Computed values

Hg2Zn8SeS5Te4 (R3m)
functional: PET-OMAD-S (machine-learned potential)
remark: doubtful: the cell and its end members may not have kept one structure
E_mix (ref. HgZn4Se3Te2 and HgZn4S3Te2, both R3m): 2.820 meV per atom